Q: What does MS2 give for tetragonal Ga2CdTi (P4/mmm) (remark: doubtful: it includes the strain energy of another functional's geometry)?
A: The formation energy from the elements is -0.31 eV/atom.

Q: What does r2SCAN+SOC give for cubic SnPtNb6 (Pm-3)?
A: The formation energy from the elements is -0.31 eV/atom.